Computed values

MgZnIn4O8 (F-43m), -1.5% uniaxial strain parallel to [111] by r2SCAN+rVV10 -> theoretical minimum direct band gap 2.256 eV
Ca4NSbTe (Cmcm) by SOGGA11 -> mh* (harmonic average over directions) 0.305 m₀
CsRbCu2BrCl3 (Cm) by M11 -> theoretical E_gap 8.6 eV
Ba4As2ClBr (P2/m) by SevenNet-l3i5 (machine-learned potential) -> bulk elastic modulus 29 GPa
FeIn3 (P42/mnm), on the lattice of RuIn3 by HSE06 -> magnetization M 0.7 μ_B/atom
ordered Be2Zr0.5Ti0.5 (Immm), +0.5% equibiaxial strain in (001) by PET-MAD-S 1.6 (machine-learned potential) -> softest optical mode frequency at q = 0 (negative if unstable) -46.17 cm-1
MgZnPt2O6 (R3) by r2SCAN -> atomic volume 11 A^3/atom
CdZn3SeTe3 (Pmm2) by PBEsol -> transverse acoustic velocity vT in polycrystalline form 1.946 km/s, θD from elastic constants 213.6 K
hcp elemental iron (P63/mmc) by vdW-DF-cx -> softest optical mode frequency at q = 0 (negative if unstable) 243.2 cm-1
CaSn2 (P-3m1) by SG4 -> E_form -0.5 eV atom⁻¹
Cu5Ge (R32), +1.6% equibiaxial strain in (0001) by r2SCAN+D3(BJ)-ATM -> atomic volume 12 A^3/atom
VMoSi2 (Pmm2) by PET-OMAD-S (machine-learned potential) -> bulk elastic modulus 186 GPa
niobium monoarsenide (I41md), +2% equibiaxial strain in (110) by r2SCAN -> out-of-plane strain normal to (110) -0.809 %
indium(III) antimonide, uniaxial [110] strain of +3.6%, laterally clamped by PBEsol -> softest optical mode frequency at q = 0 (negative if unstable) 163.7 cm-1
MgY2ScAs (P4/mmm) by HSE06 (remark: without LO-TO splitting) -> highest-frequency Γ mode without LO–TO splitting 377 cm-1
PSeCl (P3m1) by HSE06+D3 -> volumetric mass density 3.634 g/cm^3, mean distance to the closest neighbouring atom 2.511 angstrom, cell length a 3.552 angstrom, lattice constant c 6.081 angstrom, mean distance d_avg of the 6 nearest atoms from the P site 2.533 angstrom